At the rev-vdW-DF2//r2SCAN+rVV10 level, OH adsorbed on GaN(10-10), with one OH on each top Ga and one H on each top N (coverage 1.01 per nm², reacted: OH2 (with H from the surface, unbound)) (remark: not checked against measurements; other products may be lower) shows a reactive adsorption energy from the gas (negative if exothermic) of -1.18 eV. At the ωB97M-V//r2SCAN+rVV10 level, SiH₂I₂ on the bare GaAs(110) surface (coverage 0.74 per nm², reacted: split into SiH2I (on As) and I (on Ga), 1 I-Si bond opened) (remark: the same calculation in r2SCAN+rVV10 missed its lab check; other products may be lower) shows a reactive adsorption energy from the gas (negative if exothermic) of -1.81 eV. At the HSE06-D3//r2SCAN+rVV10 level, RuO₄ on the 2×1 reconstructed Si(100) surface terminated by one F per dimer atom (coverage 0.85 per nm², reacted: split into RuO2 (on Si) and 2 × O (on Si), 2 Ru-O bonds opened) (remark: not checked against measurements; other products may be lower) shows a reactive adsorption energy from the gas (negative if exothermic) of -8.28 eV. According to RPBE-D3//r2SCAN+rVV10, adsorbed CF₄ on a bare β-Si₃N₄ (0001) surface (coverage 0.67 per nm², reacted: split into CF2 (on N) and 2 × F (on Si), 2 C-F bonds opened) (remark: not checked against measurements; the surface is metastable, as it has a lower form; other products may be lower) has a reactive adsorption energy from the gas (negative if exothermic) of -5.03 eV.